Q: What does transition-state theory on HSE06-D3(BJ)//r2SCAN+rVV10 give for the etch step (*CH2)(*O)2SiF + HF(g) → (*O)2SiF2 + *CH3 (HF breaking the Si-C back bond; CH2 in place of one of the site's O neighbours) on hydroxylated α-cristobalite SiO2(101) surface with a single-silanol density of 4.9 OH/nm² (1.63 nm^2 surface supercell) (remark: r2SCAN+rVV10 missed its lab check on barriers)?
A: The log10 r (r in s⁻¹ per free site) from the gas phase at 1 Torr, 250 °C is -14.2, the log10 r (r in s⁻¹ per free site) from the gas phase at 1 Torr, 600 °C is -7.5, the log10 k (k in s⁻¹) at 25 °C, starting from the adsorbed state is -27.3, the log10 k (k in s⁻¹) at 250 °C, starting from the adsorbed state is -10.1 and the log10 k (k in s⁻¹) at 600 °C, starting from the adsorbed state is -1.0.

Task: estimate the transition-state theory on ωB97M-V//r2SCAN+rVV10 with a CCSD(T) cluster correction result for the etch step (*Si)3SiH + MeOH(g) → (*Si)3Si(OCH3) + H2(g) (MeOH replacing H) on Si(111), with one H on each top Si atom (1.15 nm² cell) (remark: r2SCAN+rVV10 missed its lab check on barriers).
Answer: log10 r (r in s⁻¹ per free site) from the gas phase at 1 Torr, 25 °C -22.7, log10 r (r in s⁻¹ per free site) from the gas phase at 1 Torr, 250 °C -12.3, log10 r (r in s⁻¹ per free site) from the gas phase at 1 Torr, 600 °C -6.6, log10 k (k in s⁻¹) at 25 °C, starting from the adsorbed state -15.4 and log10 k (k in s⁻¹) at 250 °C, starting from the adsorbed state -4.0

Q: What does transition-state theory on HSE06-D3(BJ)//r2SCAN+rVV10 with a ωB97M-V cluster correction give for the etch step (*Ge)(*GeH)(*Si)SiF + HF(g) → (*Ge)(*GeH)SiF2 + *SiH (HF breaking the Si-Si back bond) on (2×1) Si0.5Ge0.5(100) with one hydrogen atom chemisorbed on each atom of the surface dimers (target Si bound before the step to F at 1.61 Å, another Si at 2.36 Å and two Ge neighbours at 2.40 and 2.46 Å, 2.36 Å bond severed, in-plane cell area 1.22 nm²) (remark: r2SCAN+rVV10 missed its lab check on barriers; one random arrangement of the alloy)?
A: The log₁₀ of the barrier-crossing rate (s⁻¹ per free site) from the gas phase at 25 °C and 1 Torr is -19.9, the log₁₀ of the barrier-crossing rate (s⁻¹ per free site) from the gas phase at 250 °C and 1 Torr is -10.1, the log₁₀ of the barrier-crossing rate (s⁻¹ per free site) from the gas phase at 600 °C and 1 Torr is -4.7, the log₁₀ of the surface reaction rate constant k (s⁻¹) from the adsorbed state at 25 °C is -15.5, the log₁₀ of the surface reaction rate constant k (s⁻¹) from the adsorbed state at 250 °C is -3.5 and the log₁₀ of the surface reaction rate constant k (s⁻¹) from the adsorbed state at 600 °C is 2.9.

Task: estimate the transition-state theory on RPBE//r2SCAN+rVV10 result for the etch step (*Ge)2(*GeH)GeH + HCl(g) → (*Ge)2(*GeH)GeCl + H2(g) (HCl replacing H) on Ge(100)-(2×1):H with one H per dimer atom (supercell cross-section 1.28 nm²) (remark: r2SCAN+rVV10 missed its lab check on barriers).
Answer: log₁₀ of the barrier-crossing rate (s⁻¹ per free site) from the gas phase at 25 °C and 1 Torr -19.9, log₁₀ of the barrier-crossing rate (s⁻¹ per free site) from the gas phase at 250 °C and 1 Torr -9.7 and log₁₀ of the barrier-crossing rate (s⁻¹ per free site) from the gas phase at 600 °C and 1 Torr -4.1